With GGA-PBEsol, we obtain for Ag2BiIn3 [Fmm2] an electronic density of states near the Fermi level (within about 0.2 eV) of 0.430 states/eV per atom.

With PET-OMat-S (machine-learned potential), we obtain for AgTa [P4/mmm] a cell volume per atom of 18 A^3/atom.

Calculations on ordered Hf0.5Zr0.5N [Pmmn] with MS2 yield an electronic density of states near the Fermi level (within about 0.2 eV) of 0.302 states/eV per atom.

With GGA-PBEsol, we obtain for Al2B2P3Sb [Cm] (remark: doubtful) an electron effective mass m* of 0.38 m_e.

Calculations on ordered Hf0.5Zr0.25Ti0.25O2 [C2/m] (+1.5% (001) biaxial strain) with MACE-MPA-0 (machine-learned potential) yield a cell volume per atom of 12 A^3/atom.

With SCAN, we obtain for Mn3NbTi2 [P4/mmm] (ε_[001] = -2.25%, uniaxial) a reflectivity at 589 nm of 56.25 %, an optical constant n at 589 nm of 5.122, a k (589 nm) of 3.059, an optical constant n at 193 nm of 0.740 and a k (193 nm) of 2.747.

With rVV10, we obtain for Mn2NbTe6 [C2/m] (-1.6% (010) biaxial strain) a net magnetic moment μ of 0.4 μB/atom.

With GGA-PBEsol, we obtain for ordered Zr1.5Ti0.5CPb [P3m1] a second-order elastic constant C33 of 220.2 GPa, a second-order elastic constant C44 of 77.60 GPa, an isotropic Poisson ratio (VRH) of 0.246, a longitudinal sound velocity vl (polycrystalline) of 5.036 km s⁻¹, an aggregate shear-wave velocity VS of 2.923 km s⁻¹ and a Debye temperature from elastic wave velocities of 372.4 K.